First-principles data

Task: estimate the r²SCAN+rVV10 result for AlN(0001) with 1.0 × 10¹⁴ HF/cm² adsorbed on an initial termination of 75% Al–OH and 25% Al–H2O (1.00 nm² cell) (remark: a rebuilt layer, which a real surface needn't reach; from a provisional projection; the polar slab has an unscreened field; the starting surface has a lower form).
Answer: average ICOHP of the H-N bonds for added H coordinated to 1 N -9.53 eV and mean hydrogen–nitrogen bond order (ICOBI) for added hydrogen bound to 1 N 0.86

Task: estimate the r²SCAN+rVV10 result for β-Si3N4(10-10) with 4.5 NH2 and 4.5 NH per nm², after adsorbing 6.0 HCl per nm² (1.32 nm² cell) (remark: from a provisional projection).
Answer: average ICOHP of the H-N bonds for added H coordinated to 1 N -8.42 eV and mean hydrogen–nitrogen bond order (ICOBI) for added hydrogen bound to 1 N 0.79